First-principles data

r²SCAN run on Cs3KRb2Cl3Br3 (Cmm2), +3.6% biaxial strain in the (010) plane (remark: doubtful) finished: hole mass (harmonic mean over directions) = 1.746 m_e